{"compound": "Ag2In", "space_group": "P63/mmc", "system": "at 10 GPa", "method": "MS2", "density of states within about 0.2 eV of the Fermi level [states/eV per atom]": 0.175}